r2SCAN-D4//ωB97X-D3(BJ) gives the gas-phase dissociative ionization e⁻ + Zr(NCO)(NMe2)3 → Zr(NMe2)3⁺ + NCO + 2 e⁻ (remark: not checked against measurements) a thermochemical threshold energy at 0 K of 10.45 eV.
transition-state theory on r2SCAN+rVV10 gives the reaction Si-C + HBr → Si-Br + H-C of one molecule with one Si-C bond in amorphous silicon oxycarbide with 9% C and no H (modelled as Si42C10O64) (at one 1.85 Å bond picked as typical, with the attacked Si bonded to 3 O and 1 C, and the leaving C to 4 Si at angles of 106°, 114° and 122° to the bond) (remark: not checked against measurements; the glass is a bond-switching model; the highest of 3 saddles; rough, as the saddle's unstable mode wasn't resolved; a higher saddle may lie on the way; the search may have missed a lower form; no tunnelling or back reaction) a log10 of the prefactor in s⁻¹ (including the zero-point term, 900 °C) of 10.7.
rev-vdW-DF2 gives the reaction Ni(EtCp)2* → Ni(cyclo[C(CHCH3)CHCHCHCH])(EtCp)* + H* on Ni/Si-terminated NiSi(111) precovered with 1.3 (EtCp) per nm² (1.54 nm² cell) (remark: this method missed its lab check on clean surfaces' barriers) an activation barrier from the adsorbed reactant of 0.86 eV and a reverse activation barrier from the separately adsorbed products of 1.84 eV.
ωB97M-V//ωB97X-D3(BJ) gives the gas-phase ligand exchange Ti(CH3)F3 + Al(CH3)3 → Ti(CH3)2F2 + Al(CH3)2F (remark: not checked against measurements) a reaction enthalpy at 298 K of 5.0 kJ/mol, a Gibbs energy of reaction at 100 °C and 1 bar of -1.2 kJ/mol, a Gibbs energy of reaction at 200 °C and 1 bar of -3.1 kJ/mol, a Gibbs energy of reaction at 300 °C and 1 bar of -4.9 kJ/mol and a Gibbs energy of reaction at 400 °C and 1 bar of -6.8 kJ/mol.
PBEsol predicts that polar orthorhombic (Pca21) Hf₀.₅Zr₀.₅O₂ with Sc on 9.38% of the cation sites and P on 9.38% of the cation sites (stress-free, one quasi-random Hf13Zr13Sc3P3O64 cell, single domain, axis 1 the long one and 3 along the polarization as counted from fluorite) (remark: not checked against measurements) has a piezoelectric constant e33 of -0.23 C/m², a piezoelectric constant e31 of -1.17 C/m², a piezoelectric constant e32 of -1.15 C/m², a piezoelectric constant e15 of -0.09 C/m² and a piezoelectric constant e24 of 0.77 C/m².
r2SCAN+rVV10 predicts that the etch step CH3F(g) → CH3 (on 1 O) + F (on 2 Ga), with the surface's Ga-O parted (CH3F breaking its C-F bond) on bare (010) surface of β-Ga₂O₃ (1.37 nm² cell) (remark: not checked against measurements; the surface is metastable, as it has a lower form) has an activation barrier (from the adsorbed state) of 1.44 eV, a transition-state energy (relative to the separated reactants) of 0.55 eV and a reverse barrier of 2.66 eV.
LDA predicts that perovskite SrZrO3 with 1 Ca for Zr and 1 O vacancy in 8 formula units (lowest arrangement found, stress-free, space group P1, pseudocubic axes a ≤ b ≤ c, single domain at 0 K and fixed strain) (remark: the same calculation in r2SCAN+rVV10 missed its lab check; a very soft mode makes the permittivity uncertain along one axis; the cell is polar, so this may be a frozen ferroelectric's response) has a mean static permittivity of 35.8, a static permittivity along a of 42.0, a static permittivity along b of 35.8 and a static permittivity along c of 29.5.
r2SCAN predicts that a regular Al-O bond near the interface of Al2O3 on In-terminated InP(001) (1.3 Å into the amorphous Al2O3 from interface 1, the upper cation-terminated (001) face of InP against Al2O3, total charge 0, reaction: Al-O + H2O → Al-OH + H-O) (remark: one path at one site in one model; the bonds that change differ from those named; an end point may not be fully relaxed; may include a change elsewhere in the stack; only H's modes are counted, with one too many at the saddle; not checked against measurements) has a zero-point correction to the forward barrier (with hydrogen) of -0.024 eV, a zero-point correction to the forward barrier (with deuterium) of -0.017 eV, a zero-point correction to the reverse barrier (with hydrogen) of -0.023 eV, a zero-point correction to the reverse barrier (with deuterium) of -0.016 eV, a zero-point correction to the reaction energy (with hydrogen) of -0.001 eV and a zero-point correction to the reaction energy (with deuterium) of -0.001 eV.
r2SCAN molecular dynamics predicts that the recoil ejection of O from the surface of aminated m-HfO₂(001) surface, with 3.8 nm⁻² bridging NH₂ and 3.8 nm⁻² bridging OH (kick along the outward normal to the O atom, which has 2 O-Hf bonds to the surface and lies 1.25 Å below the highest atom, 1.06 nm² cell at 0 K, one trajectory after a recoil of 11.03 eV) has a magnetic moment within the O's atomic spheres (at 4.78 fs) of 0.00 μB, a magnetic moment within the O's atomic spheres (at 10.22 fs) of 0.00 μB, a magnetic moment within the O's atomic spheres (at 15.69 fs) of 0.00 μB, a magnetic moment within the O's atomic spheres (at 23.75 fs) of 0.70 μB, a magnetic moment within the O's atomic spheres (at 32.74 fs) of 0.77 μB and a magnetic moment within the O's atomic spheres (at 43.24 fs) of 0.97 μB.
optB86b-vdW on r2SCAN geometries gives Ag_Al in hexagonal V₂AlC (vanadium aluminum carbide) in P6₃/mmc (remark: not checked against measurements) a solution energy (against bulk Ag and bulk Al) of 1.22 eV.
r2SCAN gives an O atom (bonded to 2 Ga and 1 Zn; 3.57 Å from the defect) at an O vacancy (charge +2; the missing O was bonded to 1 In, 2 Ga and 1 Zn; nearest metals Ga at 1.9 Å, Zn at 2.2 Å, In at 2.3 Å, Ga at 2.4 Å and Ga at 3.5 Å) in amorphous InGaZnO_x (In/Ga/Zn molar ratio 1/4/1) (remark: not checked against measurements; a learned potential made the glass; includes a lasting rearrangement of the glass; without the cell's charged background, about 0.2 eV higher per unit of positive charge; with the core hole its sign may differ) an initial-state O 1s binding-energy shift (relative to its element's mean in the defect-free film) of -0.42 eV and an initial-state O 1s binding-energy shift (relative to the same atom without the defect) of 0.10 eV.
HSE06-D3(BJ) on r2SCAN+rVV10 geometries gives one S atom on free-standing monolayer 1H-WS2 with one S vacancy in the upper face (remark: r2SCAN+rVV10 missed the one such barrier measured; bonds of the sheet break open; the guest pulls one of the sheet's atoms from its place; changing places with one of the sheet's atoms may be far easier; partly strain, at r2SCAN+rVV10's lattice constant) an energy relative to the free atom (at the transition state for passing through) of 1.11 eV and an energy relative to an adatom on the pristine sheet (at the transition state for passing through) of 3.04 eV.
HSE06 ΔSCF on r2SCAN+rVV10 geometries predicts that a Hf atom (bonded to 4 Cl, and to O of the surface) of intact adsorbed HfCl4 on α-quartz SiO2(10-10) with 7.6 vicinal silanols per nm² (coverage 0.76 per nm²) (remark: its lab check passed, but had no case like this; its calibration, in a metal, may not carry over; less sure for a transition metal in a compound) has a core-level Hf 4f7/2 binding energy (from the vacuum level of the adsorbate-free surface, calibrated to one measured line) of 23.31 eV.
HSE06 gives the (B_Mg + Li_Mg) complex in B1 magnesium oxide (charge +1, spin 1/2, about Cs symmetry, nucleus: O with 6 Mg at 2.08 to 2.14 Å, 2.89 Å from the atom with the most spin, mean of 2 alike) (remark: HSE06, which gave the structure, may spread the hole too far) an isotropic ¹⁷O hyperfine coupling a of -2.84 MHz, an axial ¹⁷O hyperfine coupling b (A∥ = a + 2b) of -6.46 MHz, a quadrupole coupling eQVzz/h of ¹⁷O of -0.78 MHz, a field-gradient asymmetry η of 0.55, a net spin on the atom (in its Voronoi cell) of 0.036 electrons and a net s spin on the atom (in its PAW sphere) of 0.001 electrons.
PBEsol predicts that a single gold adatom on the germanium (100)-(2×1) surface with one hydrogen atom bonded to every dimer atom (remark: the same calculation in r2SCAN+rVV10 missed its lab check on barriers; a lower route may have been missed; the adatom is metastable, as it's lower once it enters or rearranges the surface; it may sink or react before it hops; it has partly or wholly broken a bond of the surface) has a hopping diffusion barrier in the easiest direction of 0.815 eV and a hopping diffusion barrier in the second easiest direction of 0.815 eV.
PBEsol on r2SCAN+rVV10 geometries predicts that Al(Hf) substitutional point defect at the 180° domain wall with (010) wall plane in FE orthorhombic Pca2_1 HfO₂ (with the tetragonal pattern kept and the polar layers in register, at +1% biaxial strain across the polar axis, charge -1, defect at (0, 0, 0) of the non-polar parent's cell, one defect per 53 Å² of wall, wall moving with oxygen staying in its cation tetrahedron) (remark: not checked against measurements; uncorrected for its images' field, which can attract the wall) has a barrier for the wall to step through the defect (easier direction) of 0.059 eV, a barrier for the wall to step through the defect (harder direction) of 0.335 eV, a highest overall climb for the wall to pass the defect (easier direction) of 0.784 eV and a highest overall climb for the wall to pass the defect (harder direction) of 0.784 eV.
optB88-vdW on rev-vdW-DF2 geometries predicts that an ordered monolayer of the phosphonic acid C11H25O4P (R-PO(OH)2 → RPO3H* + H*, R = 11-hydroxyundecyl, H* on a surface anion) on (1̄11) face of bare monoclinic ZrO₂ (4.51 molecules per nm², 2 per cell) (remark: not checked against measurements; a proton has passed between the heads, so the equation gives their average form) has a reaction energy per molecule (from the uncoated surface and the gas, negative if favourable) of -3.98 eV.
r2SCAN+rVV10 predicts that the reaction Ge-Se + CH3OH → Ge-OCH3 + H-Se of one molecule with one Ge-Se bond in glassy GeSe (at one 2.4 Å bond picked as typical, with the attacked Ge bonded to 2 Se and 2 Ge, and the leaving Se to 2 Ge at an angle of 96° to the bond, with the molecule beside it, before it reacts) (remark: a learned potential made the glass) has a Bader charge of the attacked Ge of 0.44 e, a Bader charge of the leaving Se of -0.51 e, a Bader charge of the molecule's O of -1.21 e and a Bader charge of the transferred H of 0.60 e.
r2SCAN ΔSCF on r2SCAN+rVV10 geometries gives a C atom (in C5H2F6O2; bonded to H and 2 C) of reacted hexafluoroacetylacetone (enol) (inserted into a surface Ge-Si bond) on Si0.5Ge0.5(100), with OH on each dimer's Si and H on its Ge, on alternate sides of the row (coverage 0.82 per nm²) (remark: not checked against measurements; one random arrangement of the alloy; other products may be lower) a core-level C 1s binding-energy shift (relative to C bonded to H and 2 C in gaseous Hhfac) of -2.80 eV, an initial-state part of the C 1s shift (relative to C bonded to H and 2 C in gaseous Hhfac) of -1.08 eV and a final-state (screening) part of the C 1s shift (relative to C bonded to H and 2 C in gaseous Hhfac) of -1.72 eV.
r2SCAN gives an O vacancy near the interface of SiO2 on Si3N4 (model 2) (4.2 Å into the amorphous SiO2 from interface 1, at a site bonded to 2 Si, Fermi level at the VBM of amorphous Si3N4, against O2 molecules) (remark: one site in one model; not checked against measurements) a formation energy (charge +2) of 7.82 eV, a formation energy (charge +1) of 8.33 eV and a formation energy (charge 0) of 5.55 eV.
harmonic transition-state theory on optB88-vdW//rev-vdW-DF2 predicts that CH₃OH* → CH₃* + OH* on CO-precovered Rh(211) (9.4 CO/nm²) (1.07 nm² cell) (remark: the same calculation in rev-vdW-DF2 missed its lab check on clean surfaces' barriers; the layer rearranges into a higher form than its reference, and a lower one may exist) has a log10 of the backward rate constant in s⁻¹ (300 °C, per site at unit coverages) of -1.5.
PBEsol gives perovskite BaTiO₃ with 1 W substituting for Ti and 1 Ba vacancy per 8 formula units (lowest arrangement found, stress-free, space group R3m, pseudocubic axes a ≤ b ≤ c) (remark: not checked against measurements; the cell is polar, so this may be a frozen ferroelectric's response; includes local shifts around the defects) an ionic polarization from formal charges of 19.4 μC/cm².
CCSD(T)//ωB97X-D3(BJ) predicts that the gas-phase dissociative electron attachment e⁻ + SiH(NiPr2) → Si(NiPr2) + H⁻ (remark: not checked against measurements) has a thermochemical threshold energy at 0 K of 2.50 eV.
ωB97X-D3(BJ) predicts that the transition state for conversion of GeCl₄ and CH₃C(O)OH into GeCl₃OC(CH₃)(O) and HCl by homogeneous vapor-phase protonolysis (singlet path) has a H-Cl distance (forming bond) of 1.51 Å and a H-Cl Mayer bond order (forming bond) of 0.58.